Calculated properties

Formula & System & Method & Remark & Result \\
\hline
Ge(111) with a full layer of H, one on each top Ge atom & etch step (*Ge)GeHCl2 + H(g) → *Ge• + GeH2Cl2(g) (H• breaking the last Ge-Ge back bond), 1.25 nm² supercell & rev-vdW-DF2//r2SCAN+rVV10 & not checked against measurements; its electronic state is in doubt & energy of the separated products relative to the separated reactants -1.25 eV \\
reaction Co(tmeda)Cl2* + H* → Co(tmeda)Cl* + HCl* on Si-terminated CoSi2(111) & tmeda: tetramethylethylenediamine & rev-vdW-DF2 & this method puts whole depositions too far uphill & reaction energy with each species adsorbed separately 0.50 eV \\
TiO2 in the amorphous state & reaction Ti-O + CH3OH → Ti-OCH3 + H-O of one molecule with one Ti-O bond, one scissile bond of 1.84 Å selected for a low-lying transition state, with 6 O around the target Ti and 2 Ti around the leaving O, whose other bond is at 101° to it & r2SCAN+rVV10 & this method missed its lab check on reaction energies; a learned potential made the glass; other bonds change too; the search is unsure in glasses with a metal; includes a lasting rearrangement of the glass & ΔrE relative to the infinitely separated molecule and glass, negative if exoergic 0.01 eV \\
Si(100)-(2×1) fully terminated by H–Si–Si–OH dimers, all oriented the same way along the row & reaction O-H* + O-Ta(NMe2)4* → (O)2Ta(NMe2)3* + HNMe2 (later ligand exchange; following O-H* + Ta(NMe2)5 → O-Ta(NMe2)4* + HNMe2; the grafted Ta is bonded to one O of the surface), cell area 1.18 nm² & HSE06-D3(BJ)//r2SCAN+rVV10 & not checked against measurements; may be largely strain & energy of reaction including desorption of the gaseous product -0.04 eV; ΔE to the adsorbed products (before desorption) -0.42 eV; energy change on desorption of the product molecule (adsorbed → gas) 0.38 eV \\
reaction Ir(cyclo[CH2CH2CHCHCH2CHCHCH])(Cp)* → Ir(Cp)* + cyclo[CH2CH2CHCHCH2CHCHCH]* on Ir(100) & - & RPBE//rev-vdW-DF2 & this method puts whole depositions too far uphill; an adsorbate's ring lies on the surface, and has nearly left its metal & reaction energy with each species adsorbed separately -1.51 eV \\
CH3CH2OH* → CH3CHOH* + H* on Rh(111) at an hfac precoverage of 1.3 nm⁻² & 1.57 nm² cell, hfac: hexafluoroacetylacetonate & rev-vdW-DF2 & not checked against measurements & reaction energy with each species adsorbed separately 0.06 eV \\
reaction Co(acac)2* → Co(acac)* + acac* on Al/Co-terminated CoAl(110) & acac: acetylacetonate & optB88-vdW//rev-vdW-DF2 & this method puts whole depositions too far uphill; the program warned about an electronic state & reaction energy with each species adsorbed separately -0.24 eV \\
silicon-rich hydrogenated amorphous silicon nitride (SiN:H) with 13% H (modelled as Si52N56H16) & reaction Si-Si + NH3 → Si-NH2 + H-Si of one molecule with one Si-Si bond, at one 2.43 Å bond picked for a low transition state, with the attacked Si bonded to 3 N and 1 Si, and the leaving Si to 1 H, 2 N and 1 Si at angles of 106°, 110° and 117° to the bond & r2SCAN on r2SCAN+rVV10 geometries & the same calculation in r2SCAN+rVV10 missed its lab check on reaction energies; the glass is a bond-switching model; other bonds change too & ΔrE relative to the infinitely separated molecule and glass, negative if exoergic -0.16 eV \\
hydroxylated m-HfO2(-111) with 2.3 terminal and 2.3 bridging OH per nm² & reaction O-H* + O-SiH2(NEt2)* → (O)2SiH2* + HNEt2 (later ligand exchange; following O-H* + SiH2(NEt2)2 → O-SiH2(NEt2)* + HNEt2; the grafted Si is bonded to one O of the surface), cell area 1.31 nm² & rev-vdW-DF2//r2SCAN+rVV10 & not checked against measurements; other bonds change too & energy of reaction including desorption of the gaseous product 1.15 eV; ΔE to the adsorbed products (before desorption) 0.45 eV; energy change on desorption of the product molecule (adsorbed → gas) 0.70 eV \\
amorphous SiO2 surface with an OH density of 4.1 nm⁻² & reaction O-H* + O-GeH3* → (O)2GeH2* + H2 (later ligand exchange; following O-H* + Ge2H6 → O-GeH3* + GeH4; the grafted Ge is bonded to one O of the surface; GeH3 = germyl), 1.45 nm² supercell & ωB97M-V//r2SCAN+rVV10 with a CCSD(T) cluster correction & not checked against measurements; may be largely strain; one patch of a glass that a learned potential made & overall reaction energy, products separated 0.51 eV; ΔE(ads. products), pre-desorption reaction energy 0.43 eV; energy needed to release the adsorbed product into the gas phase 0.08 eV \\
*CH3OH → *CH2OH + *H on N(CH3)2*-precovered Mo(110), 4.5 N(CH3)2* nm⁻² & supercell area of 1.12 nm² & r2SCAN+rVV10//rev-vdW-DF2 & not checked against measurements; the layer rearranges into a higher form than its reference, and a lower one may exist & reaction energy with each species adsorbed separately -0.60 eV \\
CCCHCC(ads) → CCHCC(ads) + C(ads) on mixed-terminated (Al/Ru) RuAl(110) & - & rev-vdW-DF2 & not checked against measurements & reaction energy with each species adsorbed separately -0.23 eV \\
SiH3SiH* → SiH3* + SiH* on the Sc/Si-terminated ScSi(010) surface (lattice parameters c < a < b) & - & r2SCAN+rVV10//rev-vdW-DF2 & not checked against measurements & reaction energy with each species adsorbed separately -0.40 eV \\
bond-breaking step that turns adsorbed SiClCH3 into adsorbed SiCH3 plus chlorine adatom on Si/Ti-terminated Ti5Si3(0001) & - & RPBE//rev-vdW-DF2 & not checked against measurements; the program warned about an electronic state & reaction energy with each species adsorbed separately -0.91 eV \\
bixbyite-structure In2O3(111) surface hydroxylated with 3.4 bridge-bonded OH per nm² & reaction O-H* + O-InMe(dmp)* → (O)2In(dmp)* + CH4 (later ligand exchange; following O-H* + InMe2(dmp) → O-InMe(dmp)* + CH4; the grafted In is bonded to one O and one OH of the surface; dmp = 3-dimethylaminopropyl), 1.78 nm² supercell & rev-vdW-DF2//r2SCAN+rVV10 & not checked against measurements; may be largely strain & overall reaction energy, products separated 1.39 eV; ΔE(ads. products), pre-desorption reaction energy 1.19 eV; energy needed to release the adsorbed product into the gas phase 0.19 eV \\
SiH2I2* dissociating to SiHI2* + H* on Ni/Si-terminated NiSi(111) at 1.9 Me-amd/nm² & 1.54 nm² cell, Me-amd: N,N'-dimethylacetamidinate & optB88-vdW//rev-vdW-DF2 & not checked against measurements; a pose with a barely broken bond is lower; an adsorbed state may be short-lived; it may split as it lands; the layer rearranges into a higher form than its reference, and a lower one may exist; the search may have missed a lower arrangement of the layer & reaction energy with each species adsorbed separately -1.19 eV \\